DFT results

formula; system; functional; remark; infrared intensity per cell, sum of the two in-plane polarizations [km/mol]
amorphous SiO2 with 4.1 OH per nm²; band of the symmetric Si-O stretch of OH bonded to Si (one mode per cell) at the reacting site after the step O-H* + SiMe3Cl → O-SiMe3* + HCl, 1.5 nm² cell; DFT-PBEsol; "not checked against measurements; one small patch, and a learned potential made the glass; the product may have lower forms; rough, from few k-points"; 44